Calculations on BiSb(BO3)2 in Pc with DFT-r2SCAN yield a largest longitudinal piezoelectric stress coefficient of 1.60 C/m², a largest longitudinal piezoelectric strain coefficient of 35.6 pC/N, a largest longitudinal piezoelectric voltage coefficient of 245.6 mV m/N, a largest piezoelectric shear coefficient of 55.1 pC/N, a hydrostatic piezoelectric coefficient of 33.5 pC/N and a largest coupling of a longitudinal thickness vibration of 23.8 %.